Crystal, Case, Theory, Remark, Result
"atomic O adsorbed on TiN(111), with a full layer of NH in the places of the next N", surface concentration 1.08E14 cm-2, rev-vdW-DF2, an idealized termination; a bond of the surface opens, minimum O-Ti distance between adsorbate O and surface Ti 1.65 Å
dicobalt hexacarbonyl tert-butylacetylene adsorbed on bare C54-TiSi2(001), "molecular adsorption, coverage 0.64 nm⁻²", rev-vdW-DF2, "partly dissociated, with a bond stretched by over 18%; the thin slab distorts; the surface is metastable, as it has a lower form", minimum O-Ti distance between adsorbate O and surface Ti 1.93 Å
"BuOH adsorbed on hydroxylated anatase TiO2(001), with 4.7 terminal OH per nm²", "molecular adsorption, coverage 0.78 nm⁻²", r2SCAN+rVV10, the real surface's reconstruction is left out, minimum O-Ti distance between adsorbate O and surface Ti 2.16 Å; largest Δd(C-O) on adsorption 0.027 Å; largest Δd(C-H) on adsorption -0.012 Å
atomic oxygen on the bare Ti(0001) surface, surface concentration 0.84E14 cm-2, r2SCAN+rVV10, the slab's magnetism is unchecked; the slab's magnetism is probably much exaggerated, minimum O-Ti distance between adsorbate O and surface Ti 1.92 Å